DFT results

When In1 Sc1 Se2 [R$\bar{3}$m, no. 166] is calculated with r2SCAN+rVV10, the effective hole mass parallel to the ab plane is 0.42 m₀ and the hole effective mass along the c axis is 0.11 m₀.
We ran DFT-r2SCAN on Ba2 N2 O11 Ti6 [Cm, no. 8] and found that its m*$_h$,b is 2.3 m₀, its effective mass of holes at 5° to the a-axis is 14 m₀ and its hole eff. mass (5° from ab-plane normal) is 48 m₀.
When K3 Mg2 Pa1 Se6 [C2/m, no. 12] is calculated with r2SCAN+rVV10, the a-axis hole effective mass is 0.86 m₀, the m*$_h$,b is 0.92 m₀ and the out-of-plane hole effective mass (⊥ ab) is 14 m₀.
When C$_8$H$_{12}$ClNO$_2$ [Cc, no. 9] is calculated with r2SCAN+rVV10, the out-of-plane hole effective mass (⊥ ab) is 2.1 m₀, the a-axis hole effective mass is 23 m₀ and the m*$_h$,b is 38 m₀.
When Mo2 O7 Sm2 [I4$_1$/a, no. 88] is calculated with r2SCAN+U, the effective hole mass parallel to the ab plane is 1.4 m₀ and the hole effective mass along the c axis is 4.4 m₀.
When Ge1 Mg1 O4 Zn1 [P4$_1$22, no. 91] is calculated with DFT-r2SCAN, the effective hole mass parallel to the ab plane is 1.5 m₀ and the hole effective mass along the c axis is 3.4 m₀.
We ran DFT-r2SCAN on CsLuNb6Cl18 [P-31c] and found that its hole effective mass along the c axis is 1.1 m₀.
We ran DFT-r2SCAN on Ga1 O3 Rb3 [C2/m, no. 12] and found that its m$_h$ at 13° to the (100) plane normal is 9.8 m₀, its m$_h$* (13° from c) is 20 m₀ and its m*$_h$,b is 36 m₀.
We ran DFT-r2SCAN on K2 O12 W3 Zr1 [R$\bar{3}$m, no. 166] and found that its effective hole mass parallel to the ab plane is 4.4 m₀ and its hole effective mass along the c axis is 1.6 m₀.
We ran r2SCAN+U+rVV10 on Br7 Cs3 Mo1 [Cm, no. 8] and found that its m*$_h$,b is 2.0 m₀, its effective mass of holes at 6° to the a-axis is 3.3 m₀ and its hole eff. mass (6° from ab-plane normal) is 11 m₀.
We ran r2SCAN+U on F1 Na1 Ni1 O4 S1 [C2/c, no. 15] and found that its m*$_h$,b is 4.5 m₀, its hole eff. mass (8° from ab-plane normal) is 4.6 m₀ and its effective mass of holes at 8° to the a-axis is 8.4 m₀.
When In1 O6 V1 Zn2 [C2/c, no. 15] is calculated with DFT-r2SCAN, the m*$_h$,b is 1.7 m₀, the m$_h$ at 3° to the (100) plane normal is 6.3 m₀ and the m$_h$* (3° from c) is 16 m₀.